Simulation summary

DD-RSH-CAM gives interstitial Au in zinc-blende GaSb (F-43m) (remark: a lower state may be missing; a charge may not be stable; this method missed its lab check) a lowest stable charge of -1 e. hybrid DFT (HSE06) gives C on Zn's site in MgZn3Se4 (P-43m) (an ordered alloy) (remark: a charge may not be stable; a further charge may be stable) a lowest stable charge of -3 e. DD-RSH-CAM gives substitutional Bi on the S site (Bi(S)) in ordered GeSe0.75S0.25 (P-1, no. 2) (ordered phase of the alloy) (remark: a further charge may be stable; this method missed its lab check) a lowest stable charge of -1 e. r2SCAN with HSE06 band edges gives a Pd interstitial defect (Pd(i)) in yttrium aluminum garnet (Al5O12Y3) (remark: a lower state may be missing; a further charge may be stable) a lowest stable charge of 0.00 e. r2SCAN with HSE06 band edges gives interstitial Ti in MgZn7Se8 (F-43m) (an ordered alloy) (remark: a lower state may be missing; a further charge may be stable) a lowest stable charge of 0.00 e. hybrid DFT (HSE06) predicts that substitutional Ce on the Dy site (Ce(Dy)) in bixbyite Dy2O3 (site 8a, first coordination shell 6 × O, average site–O distance 2.28 Å) (remark: a charge may not be stable; not checked against measurements) has a lowest stable charge of -1 e. hybrid DFT (HSE06) gives an Ag interstitial defect (Ag(i)) in ferroelectric LiO3Ta (R3c, no. 161) (remark: a lower state may be missing; a further charge may be stable; the guest may have taken a host atom's site; this method missed its lab check) a lowest stable charge of 0.00 e. r2SCAN+rVV10 with HSE06 band edges predicts that interstitial As in orthorhombic Sb2Se3 (Pnma) (remark: a lower state may be missing; a charge may not be stable; a further charge may be stable) has a lowest stable charge of -3 e. DD-RSH-CAM predicts that substitutional Pd on the In site (Pd(In)) in ordered In0.25Al0.75As (P-43m, no. 215) (ordered phase of the alloy) (remark: a charge may not be stable) has a lowest stable charge of -3 e. DD-RSH-CAM predicts that substitutional Gd on the Al site (Gd(Al)) in rhombohedral AlLaO3 (remark: a further charge may be stable) has a lowest stable charge of 0.00 e.